DFT results

Y2Zr2O7 (Fd-3m) / DFT-r2SCAN / one-dimensional rms displacement of Y atoms at 298 K 0.095 Å / one-dimensional rms displacement of Zr atoms at 298 K 0.063 Å / one-dimensional rms displacement of O atoms at 298 K 0.088 Å
GaMnLa<sub>3</sub>S<sub>7</sub> (No. 173) / DFT-r2SCAN / one-dimensional rms displacement of La atoms at 298 K 0.094 Å / one-dimensional rms displacement of Mn atoms at 298 K 0.102 Å / one-dimensional rms displacement of Ga atoms at 298 K 0.093 Å / one-dimensional rms displacement of S atoms at 298 K 0.095 Å
ZnTmCsTe<sub>3</sub> (No. 63) / r2SCAN+rVV10 / one-dimensional rms displacement of Cs atoms at 298 K 0.156 Å / one-dimensional rms displacement of Tm atoms at 298 K 0.112 Å / one-dimensional rms displacement of Zn atoms at 298 K 0.130 Å / one-dimensional rms displacement of Te atoms at 298 K 0.113 Å
NaPrSe<sub>2</sub>O<sub>8</sub> (No. 2) / DFT-r2SCAN / one-dimensional rms displacement of Na atoms at 298 K 0.164 Å / one-dimensional rms displacement of Pr atoms at 298 K 0.083 Å / one-dimensional rms displacement of Se atoms at 298 K 0.088 Å / one-dimensional rms displacement of O atoms at 298 K 0.122 Å
X2-Lu<sub>2</sub>SiO<sub>5</sub> (No. 15) / DFT-r2SCAN / one-dimensional rms displacement of Lu atoms at 298 K 0.067 Å / one-dimensional rms displacement of Si atoms at 298 K 0.062 Å / one-dimensional rms displacement of O atoms at 298 K 0.085 Å
NiPbSr<sub>3</sub>O<sub>6</sub> (No. 167) / r2SCAN+U / one-dimensional rms displacement of Sr atoms at 298 K 0.077 Å / one-dimensional rms displacement of Pb atoms at 298 K 0.063 Å / one-dimensional rms displacement of Ni atoms at 298 K 0.067 Å / one-dimensional rms displacement of O atoms at 298 K 0.084 Å
EuHBr (P4/nmm) / DFT-r2SCAN / one-dimensional rms displacement of Eu atoms at 298 K 0.104 Å / one-dimensional rms displacement of H atoms at 298 K 0.159 Å / one-dimensional rms displacement of Br atoms at 298 K 0.113 Å
GdPS4 (I41/acd) / DFT-r2SCAN / one-dimensional rms displacement of Gd atoms at 298 K 0.099 Å / one-dimensional rms displacement of P atoms at 298 K 0.094 Å / one-dimensional rms displacement of S atoms at 298 K 0.112 Å
AuMnO<sub>3</sub> (No. 11) / r2SCAN+U / one-dimensional rms displacement of Mn atoms at 298 K 0.072 Å / one-dimensional rms displacement of Au atoms at 298 K 0.067 Å / one-dimensional rms displacement of O atoms at 298 K 0.088 Å
Sn<sub>2</sub>Ca<sub>6</sub>NF (No. 225) / DFT-r2SCAN / one-dimensional rms displacement of Ca atoms at 298 K 0.106 Å / one-dimensional rms displacement of Sn atoms at 298 K 0.092 Å / one-dimensional rms displacement of N atoms at 298 K 0.083 Å / one-dimensional rms displacement of F atoms at 298 K 0.111 Å
melilite-type Be<sub>2</sub>Ho<sub>2</sub>SiO<sub>7</sub> / DFT-r2SCAN / one-dimensional rms displacement of Ho atoms at 298 K 0.061 Å / one-dimensional rms displacement of Be atoms at 298 K 0.069 Å / one-dimensional rms displacement of Si atoms at 298 K 0.055 Å / one-dimensional rms displacement of O atoms at 298 K 0.071 Å
Sr<sub>5</sub>Sb<sub>3</sub> (No. 193) / r2SCAN+rVV10 / one-dimensional rms displacement of Sr atoms at 298 K 0.130 Å / one-dimensional rms displacement of Sb atoms at 298 K 0.106 Å
wurtzite MgTe / r2SCAN+rVV10 / one-dimensional rms displacement of Mg atoms at 298 K 0.143 Å / one-dimensional rms displacement of Te atoms at 298 K 0.131 Å
CuGeS<sub>3</sub> (No. 11) / r2SCAN+rVV10 / one-dimensional rms displacement of Cu atoms at 298 K 0.129 Å / one-dimensional rms displacement of Ge atoms at 298 K 0.108 Å / one-dimensional rms displacement of S atoms at 298 K 0.122 Å
YInAs<sub>2</sub>O<sub>8</sub> (No. 119) / DFT-r2SCAN / one-dimensional rms displacement of Y atoms at 298 K 0.065 Å / one-dimensional rms displacement of In atoms at 298 K 0.072 Å / one-dimensional rms displacement of As atoms at 298 K 0.065 Å / one-dimensional rms displacement of O atoms at 298 K 0.095 Å
In<sub>4</sub>Bi<sub>2</sub>S<sub>9</sub> (No. 165) / DFT-r2SCAN / one-dimensional rms displacement of Bi atoms at 298 K 0.107 Å / one-dimensional rms displacement of In atoms at 298 K 0.108 Å / one-dimensional rms displacement of S atoms at 298 K 0.105 Å
Mn2CrV3(PO4)6 (P1) / r2SCAN+U / one-dimensional rms displacement of Mn atoms at 298 K 0.098 Å / one-dimensional rms displacement of Cr atoms at 298 K 0.063 Å / one-dimensional rms displacement of V atoms at 298 K 0.066 Å / one-dimensional rms displacement of P atoms at 298 K 0.064 Å / one-dimensional rms displacement of O atoms at 298 K 0.095 Å
CrScZnS<sub>4</sub> (No. 74) / DFT-r2SCAN / one-dimensional rms displacement of Zn atoms at 298 K 0.095 Å / one-dimensional rms displacement of Sc atoms at 298 K 0.090 Å / one-dimensional rms displacement of Cr atoms at 298 K 0.078 Å / one-dimensional rms displacement of S atoms at 298 K 0.083 Å
NaSr3SbO6 (R-3c) / DFT-r2SCAN / one-dimensional rms displacement of Na atoms at 298 K 0.098 Å / one-dimensional rms displacement of Sr atoms at 298 K 0.077 Å / one-dimensional rms displacement of Sb atoms at 298 K 0.057 Å / one-dimensional rms displacement of O atoms at 298 K 0.086 Å
ordered MgTe<sub>0.2</sub>Se<sub>0.8</sub> (No. 119) / r2SCAN+rVV10 / one-dimensional rms displacement of Mg atoms at 298 K 0.126 Å / one-dimensional rms displacement of Te atoms at 298 K 0.122 Å / one-dimensional rms displacement of Se atoms at 298 K 0.115 Å
MnB (Cmcm) / DFT-r2SCAN / one-dimensional rms displacement of Mn atoms at 298 K 0.050 Å / one-dimensional rms displacement of B atoms at 298 K 0.061 Å
UNa<sub>2</sub>F<sub>6</sub> (No. 147) / r2SCAN+U / one-dimensional rms displacement of Na atoms at 298 K 0.150 Å / one-dimensional rms displacement of U atoms at 298 K 0.073 Å / one-dimensional rms displacement of F atoms at 298 K 0.114 Å
La2Zr2O5Se2 (I4/mmm) / DFT-r2SCAN / one-dimensional rms displacement of La atoms at 298 K 0.075 Å / one-dimensional rms displacement of Zr atoms at 298 K 0.064 Å / one-dimensional rms displacement of O atoms at 298 K 0.092 Å / one-dimensional rms displacement of Se atoms at 298 K 0.080 Å
HgTm (No. 221) / DFT-r2SCAN / one-dimensional rms displacement of Tm atoms at 298 K 0.102 Å / one-dimensional rms displacement of Hg atoms at 298 K 0.124 Å